First-principles data

Task: estimate the r2SCAN+rVV10 result for Ta$_2$ScO$_6$ in P2$_1$/c (no spin).
Answer: calculated energy band gap 0.0 eV

Q: What does HSE06 hybrid DFT give for Nd$_3$NS$_3$ in Pnma (remark: 4f levels left out)?
A: The calculated energy band gap is 2.1 eV.